First-principles data

HSE06 run on monoclinic NiWO4 (remark: the highest polar mode's) finished: TO phonon at Γ = 882 cm⁻¹
PBE+D3 run on brucite (Mg(OH)2) (remark: the highest polar mode's) finished: TO phonon at Γ = 3722 cm⁻¹